According to SevenNet-l3i5 (machine-learned potential), Sr4Ca3Zn2 (C2/m) (remark: doubtful: it relaxed to a cell whose proportions differ from the given one's by over 8%) has a lowest ω_opt(Γ) (< 0 if imaginary) of 41.70 cm^-1.
According to DFT-PBEsol, monoclinic Mo2AsS2 (P21/m, No. 11) has a lowest ω_opt(Γ) (< 0 if imaginary) of 110.5 cm^-1.
At the DFT-PBEsol level, orthorhombic La3AuAg3 (Imm2, No. 44) shows a lowest ω_opt(Γ) (< 0 if imaginary) of 34.09 cm^-1.
At the PET-OMat-S (machine-learned potential) level, tetragonal La2RuZn4 (P4/nmm, No. 129) shows a lowest ω_opt(Γ) (< 0 if imaginary) of 61.04 cm^-1.
According to MACE-MPA-0+D3(BJ) (machine-learned potential), monoclinic Bi5SbS2Te7 (Cm, No. 8) has a lowest ω_opt(Γ) (< 0 if imaginary) of 36.50 cm^-1.
At the PET-OMat-S (machine-learned potential) level, tetragonal Pb2Sn2SSe3 (P4mm, No. 99) shows a lowest ω_opt(Γ) (< 0 if imaginary) of -28.46 cm^-1.
According to SevenNet-l3i5 (machine-learned potential), trigonal BaScIrO6 (P312, No. 149) has a lowest ω_opt(Γ) (< 0 if imaginary) of 75.83 cm^-1.
According to DFT-PBEsol, monoclinic PtNiGa (C2/m, No. 12) has a lowest ω_opt(Γ) (< 0 if imaginary) of 84.97 cm^-1.
At the EAM (force field) level, tetragonal TaPt (P4/mmm, No. 123) (remark: doubtful: it relaxed to a cell whose proportions differ from the given one's by over 8%) shows a lowest ω_opt(Γ) (< 0 if imaginary) of 70.26 cm^-1.
According to DFT-PBEsol, orthorhombic MnGaB (Cmmm, No. 65) has a lowest ω_opt(Γ) (< 0 if imaginary) of 67.46 cm^-1.
At the MACE-MPA-0 (machine-learned potential) level, BaGaAl (P-6m2) shows a lowest ω_opt(Γ) (< 0 if imaginary) of 69.80 cm^-1.
At the MACE-MPA-0 (machine-learned potential) level, rhombohedral Co2Al3 (R-3m, No. 166) shows a lowest ω_opt(Γ) (< 0 if imaginary) of 79.02 cm^-1.
At the PET-OMat-S (machine-learned potential) level, Pt2AgB (P21/m) shows a lowest ω_opt(Γ) (< 0 if imaginary) of 55.80 cm^-1.
According to DFT-PBEsol, monoclinic CsAuTeSe2 (C2/c, No. 15) has a lowest ω_opt(Γ) (< 0 if imaginary) of 16.21 cm^-1.
According to PET-OMat-S+D3(BJ) (machine-learned potential), TeAsCl (P63mc) has a lowest ω_opt(Γ) (< 0 if imaginary) of 25.82 cm^-1.
According to DFT-PBEsol, tetragonal Fe4Zn3 (I4/mmm, No. 139) has a lowest ω_opt(Γ) (< 0 if imaginary) of 102.0 cm^-1.
At the PET-MAD-S 1.6 (machine-learned potential) level, orthorhombic SrInP (Pnma, No. 62) shows a lowest ω_opt(Γ) (< 0 if imaginary) of 51.48 cm^-1.
At the DFT-PBEsol level, monoclinic La3Al4Ge2 (C2/m, No. 12) shows a lowest ω_opt(Γ) (< 0 if imaginary) of 72.63 cm^-1.
According to PET-OMAD-S+D3(BJ) (machine-learned potential), monoclinic TiSn4S8Se2 (C2/m, No. 12) has a lowest ω_opt(Γ) (< 0 if imaginary) of 44.49 cm^-1.
At the DFT-PBEsol level, Cs2Rh2NiS4 (Fmmm) shows a lowest ω_opt(Γ) (< 0 if imaginary) of -116.5 cm^-1.
According to DFT-PBEsol, tetragonal CaRh2GaSi (P4/nmm, No. 129) has a lowest ω_opt(Γ) (< 0 if imaginary) of 67.99 cm^-1.
According to DFT-PBEsol, tetragonal Zr2PtSi2 (P4/mbm, No. 127) has a lowest ω_opt(Γ) (< 0 if imaginary) of 83.47 cm^-1.
At the PET-OMat-S (machine-learned potential) level, tetragonal CaPd4Sn2 (I4/mcm, No. 140) shows a lowest ω_opt(Γ) (< 0 if imaginary) of 31.51 cm^-1.
At the DFT-PBEsol level, monoclinic Pd3Au4Cu (C2/m, No. 12) shows a lowest ω_opt(Γ) (< 0 if imaginary) of 64.72 cm^-1.
According to DFT-PBEsol, tetragonal CdSn3Te4 (P4/mmm, No. 123) has a lowest ω_opt(Γ) (< 0 if imaginary) of 20.52 cm^-1.
At the PET-OMat-S (machine-learned potential) level, orthorhombic TaVSi (Pnma, No. 62) shows a lowest ω_opt(Γ) (< 0 if imaginary) of 104.3 cm^-1.
At the DFT-r2SCAN level, tetragonal NbRu2Fe (P4/mmm, No. 123) shows a lowest ω_opt(Γ) (< 0 if imaginary) of 136.9 cm^-1.
According to PET-OMat-S (machine-learned potential), monoclinic CoVO4 (C2/m, No. 12) has a lowest ω_opt(Γ) (< 0 if imaginary) of 142.3 cm^-1.
At the MACE-MPA-0 (machine-learned potential) level, NaAg2AsO4 (I-42m) shows a lowest ω_opt(Γ) (< 0 if imaginary) of 37.56 cm^-1.
At the DFT-PBEsol level, tetragonal Sc5Pd4Zn (P4/mmm, No. 123) shows a lowest ω_opt(Γ) (< 0 if imaginary) of 53.37 cm^-1.
According to SevenNet-l3i5 (machine-learned potential), monoclinic Cs2BaCd2O4 (C2/m, No. 12) has a lowest ω_opt(Γ) (< 0 if imaginary) of 38.92 cm^-1.
According to DFT-PBEsol, rhombohedral Sc4NiCu2Ga (R-3m, No. 166) has a lowest ω_opt(Γ) (< 0 if imaginary) of 69.25 cm^-1.